DFT results

[HSE06 hybrid DFT] trigonal MnAs2O6 in P-31m: volume per atom = 10.4 Å^3/atom